DFT results

LAK with a full core hole on r2SCAN geometries run on non-crystalline InGaZnO4 formed by cooling at 3 kelvin per picosecond, O atom (neighbours Ga at 1.86 Å (which has 4 O), Zn at 2.02 Å (4 O), Zn at 2.08 Å (4 O), Zn at 2.17 Å (4 O); 2.56 Å from the defect) at an O vacancy (charge +2; the missing O was bonded to 1 In and 2 Ga; nearest metals Ga at 2.4 Å, Zn at 2.7 Å, Ga at 2.7 Å, In at 2.8 Å and Zn at 2.8 Å) (remark: such values missed their lab check; a learned potential made the glass) finished: O K-edge absorption onset shift relative to the same atom without the defect = -0.45 eV, O K-edge absorption centroid shift relative to the same atom without the defect = -0.07 eV
LAK with a full core hole on r2SCAN geometries run on amorphous indium-gallium oxide (1:1 In:Ga), O atom (neighbours Ga at 1.84 Å (which has 4 O), In at 2.08 Å (6 O), In at 2.10 Å (5 O); 2.47 Å from the defect) at an O vacancy (charge 0; the missing O was bonded to 3 In and 1 Ga; nearest metals Ga at 1.7 Å, In at 2.0 Å, In at 2.5 Å, In at 2.7 Å and In at 3.2 Å) (remark: such values missed their lab check; a learned potential made the glass; it may ionize in a larger cell) finished: O K-edge absorption onset shift relative to the same atom without the defect = -0.44 eV, O K-edge absorption centroid shift relative to the same atom without the defect = -0.12 eV